DFT results

Calculations on HfCuP in P6̄m2 with RPA@r2SCAN (remark: doubtful: it includes the strain energy of another functional's geometry) yield a formation energy from the elements of -0.71 eV per atom.